DFT results

## 1,2,4-triazole adsorbed on TiN(111), with a full layer of NH in the places of the next N, coverage 1.08 per nm², intact
rev-vdW-DF2 results
remark: not checked against measurements; an idealized termination
E_slab+ads − E_slab − E_ads,free: -0.47 eV

## CoCp2 adsorbed on β-Si3N4(0001) with 6.0 F and 6.0 NH per nm², coverage 0.67 per nm², intact
ωB97M-V//r²SCAN+rVV10 results
remark: not checked against measurements
E_slab+ads − E_slab − E_ads,free: -0.59 eV

## clean amorphous InGaZnO4 with adsorbed N2H4, coverage 0.86 per nm², intact
RPBE-D3//r²SCAN+rVV10 results
remark: not checked against measurements; one small patch, and a learned potential made the glass
E_slab+ads − E_slab − E_ads,free: -1.88 eV

## I2 on hydroxylated α-Al2O3(0001) with 15.3 bridging OH per nm², coverage 0.73 per nm², intact
RPBE-D3//r²SCAN+rVV10 results
remark: not checked against measurements
E_slab+ads − E_slab − E_ads,free: -0.80 eV

## NbCl5 adsorbed on hydroxylated monoclinic ZrO2(-111), with 4.5 bridging OH per nm², coverage 0.75 per nm², intact
RPBE-D3//r²SCAN+rVV10 results
remark: not checked against measurements; a bond of the surface opens
E_slab+ads − E_slab − E_ads,free: -2.48 eV

## cyclic C(CHCH3)CHCHCHCH adsorbed on the Ru(10-11) surface
RPBE//rev-vdW-DF2 results
remark: the same calculation in rev-vdW-DF2 missed its lab check
chemisorption or physisorption energy (negative if bound): -1.92 eV
ΔE_form (ref. CH4(g) and H2(g)): 7.11 eV

## C2H6 on a Si(100)-(2×1) slab whose dimer atoms each carry one H, coverage 0.85 per nm², intact
RPBE-D3//r²SCAN+rVV10 results
remark: not checked against measurements
E_slab+ads − E_slab − E_ads,free: -0.19 eV

## MoF5 on H-precovered Mo(110) (10.7 H/nm²), 1.12 nm² cell
RPBE//rev-vdW-DF2 results
remark: the same calculation in rev-vdW-DF2 missed its lab check on clean surfaces; an adsorbed state may be short-lived
chemisorption or physisorption energy (negative if bound): -1.47 eV

## Cr(acac)3 adsorbed on bare Cu(111), coverage 0.67 per nm², intact
r²SCAN+rVV10 results
remark: this method missed its lab check; partly dissociated, with a bond stretched by over 18%
E_slab+ads − E_slab − E_ads,free: -1.22 eV

## SF6 adsorbed on the α-quartz SiO2 (0001) surface (9.7 geminal silanols nm⁻²), coverage 0.70 per nm², intact
r²SCAN+rVV10 results
remark: this method missed its lab check
E_slab+ads − E_slab − E_ads,free: -0.29 eV

## Al(CH3CH(CH2)CH3)Br2* on Al-terminated Al3Ta(110)
RPBE//rev-vdW-DF2 results
remark: the same calculation in rev-vdW-DF2 missed its lab check
chemisorption or physisorption energy (negative if bound): -0.98 eV
reaction energy to form it from solid aluminum and gaseous HBr, CH4 and H2: 0.07 eV

## Co(tmeda)Cl2 adsorbed on Co(0001), tmeda: tetramethylethylenediamine
RPBE//rev-vdW-DF2 results
remark: the same calculation in rev-vdW-DF2 missed its lab check; a bond is so stretched that an adsorbate may be little more than its pieces; some starts fell apart, so it may be short-lived
chemisorption or physisorption energy (negative if bound): -0.66 eV
ΔE_form, energy zero set by solid Co and CH4, NH3, HCl and H2 gases: 6.00 eV

## atomic Cl adsorbed on Al/Co-terminated CoAl(110)
optB88-vdW//rev-vdW-DF2 results
remark: the same calculation in rev-vdW-DF2 missed its lab check
chemisorption or physisorption energy (negative if bound): -3.75 eV
ΔE_form (ref. HCl(g) and H2(g)): -1.55 eV

## AlMe3 adsorbed on the bare (110) surface of InP, coverage 0.68 per nm², intact
HSE06-D3//r²SCAN+rVV10 results
remark: the same calculation in r2SCAN+rVV10 missed its lab check; counts from the monomer, though the vapour can be largely dimers
E_slab+ads − E_slab − E_ads,free: -1.58 eV

## CH4 over fluorinated β-Ga2O3(010) bearing F at 2.9 nm⁻² in terminal and 8.7 nm⁻² in bridging sites, coverage 0.73 per nm², intact
HSE06-D3//r²SCAN+rVV10 results
remark: not checked against measurements; the surface is metastable, as it has a lower form
E_slab+ads − E_slab − E_ads,free: -0.22 eV

## iPrOH adsorbed on bare Ge(100), with buckled dimers (p(2×2)), coverage 0.78 per nm², intact
RPBE-D3//r²SCAN+rVV10 results
remark: the same calculation in r2SCAN+rVV10 missed its lab check
E_slab+ads − E_slab − E_ads,free: -0.68 eV

## InMe3 adsorbed on hydroxylated anatase TiO2(001), with 4.7 terminal OH per nm², coverage 0.78 per nm², intact
rev-vdW-DF2//r²SCAN+rVV10 results
remark: not checked against measurements; the real surface's reconstruction is left out
E_slab+ads − E_slab − E_ads,free: -0.77 eV

## N2 adsorbate on W(110)
r²SCAN+rVV10//rev-vdW-DF2 results
remark: the same calculation in rev-vdW-DF2 missed its lab check
chemisorption or physisorption energy (negative if bound): -2.02 eV
ΔE_form (ref. NH3(g) and H2(g)): -0.03 eV

## AlCl3-adsorbed hydroxylated m-HfO2 (001) surface, 7.6 bridging OH groups/nm², coverage 0.95 per nm², intact
rev-vdW-DF2//r²SCAN+rVV10 results
remark: not checked against measurements; counts from the monomer, though the vapour can be largely dimers; at best metastable, as a reacted form is lower in r2SCAN+rVV10
E_slab+ads − E_slab − E_ads,free: -2.44 eV

## HBr adsorbed on bare α-MoO3(010), coverage 0.77 per nm², intact
ωB97M-V//r²SCAN+rVV10 results
remark: not checked against measurements
E_slab+ads − E_slab − E_ads,free: -0.18 eV

## adsorbed Si3H8 on the Ru/Si-terminated (110) surface of CsCl-type RuSi
r²SCAN+rVV10//rev-vdW-DF2 results
remark: the same calculation in rev-vdW-DF2 missed its lab check; an adsorbate has partly split
chemisorption or physisorption energy (negative if bound): -4.24 eV
ΔE_form (ref. SiH4(g) and H2(g)): -4.05 eV

## MoOCl2* on Si-terminated Mo5Si3(110)
optB88-vdW//rev-vdW-DF2 results
remark: the same calculation in rev-vdW-DF2 missed its lab check
chemisorption or physisorption energy (negative if bound): -3.92 eV
reaction energy to form it from solid molybdenum and gaseous HCl, H2O and H2: -3.14 eV

## SiBr2 on Si-terminated TiSi(210) (b < c < a setting)
RPBE//rev-vdW-DF2 results
remark: the same calculation in rev-vdW-DF2 missed its lab check
chemisorption or physisorption energy (negative if bound): -1.63 eV
ΔEf (vs. HBr(g), SiH4(g), H2(g)): -1.76 eV

## GaEt3 adsorbed on bare bixbyite In2O3(111), coverage 0.56 per nm², intact
ωB97M-V//r²SCAN+rVV10 results
remark: not checked against measurements
E_slab+ads − E_slab − E_ads,free: -1.89 eV

## SiHCl3* on Ni/Si-terminated NiSi(111)
optB88-vdW//rev-vdW-DF2 results
remark: the same calculation in rev-vdW-DF2 missed its lab check
chemisorption or physisorption energy (negative if bound): -0.50 eV
ΔEf (vs. HCl(g), SiH4(g), H2(g)): -2.99 eV

## MoI4(ads) on the mixed Mo–Si termination of tetragonal MoSi2(110)
r²SCAN+rVV10//rev-vdW-DF2 results
remark: the same calculation in rev-vdW-DF2 missed its lab check
chemisorption or physisorption energy (negative if bound): -6.12 eV
formation energy w.r.t. Mo(s) + HI(g) + H2(g): -7.47 eV

## Ir(CH2CHCH2)3 adsorbed on Ir(211)
RPBE//rev-vdW-DF2 results
remark: the same calculation in rev-vdW-DF2 missed its lab check
chemisorption or physisorption energy (negative if bound): -2.86 eV
formation energy w.r.t. Ir(s) + CH4(g) + H2(g): 8.90 eV

## atomic Cl adsorbed on bare rutile GeO2(110), coverage 0.93 per nm²
ωB97M-V//r²SCAN+rVV10 results
remark: not checked against measurements; depends on the slab's thickness
E_slab+ads − E_slab − E_ads,free: -0.75 eV
adsorption energy referenced to half a gas-phase Cl2 molecule: 0.50 eV

## Zr(NEtMe)4 adsorbed on bare bixbyite Y2O3(111), coverage 0.52 per nm², intact
ωB97M-V//r²SCAN+rVV10 results
remark: not checked against measurements
E_slab+ads − E_slab − E_ads,free: -3.58 eV